Computed values

We ran hybrid DFT (HSE06) on a neutral Sr monovacancy (V_Sr) in O₆PbSrTi₂ in #12 (periodic cell with 40 atoms) and found that its average nearest-neighbor outward relaxation at the defect site is 0.096 Å and its maximum change in position of a host atom is 0.497 Å. We ran DFT (PBEsol) on As₂FeU in #129 and found that its V/N is 16.6 Å3/atom.